magnesium oxide (MgO) (Fm-3m, No. 225), substitutional osmium on the magnesium site, charge +1, spin 1/2, about D4h symmetry, nucleus: Mg with 6 O at 2.07 to 2.13 Å, 3.02 Å from the atom with the most spin, mean of 4 alike; HSE (remark: the isotropic part lacks core polarization); smallest-magnitude principal value of the ²⁵Mg hyperfine tensor -1.17 MHz; ²⁵Mg A-tensor eigenvalue ranked second by absolute value -1.19 MHz; largest-magnitude principal value of the ²⁵Mg hyperfine tensor -1.72 MHz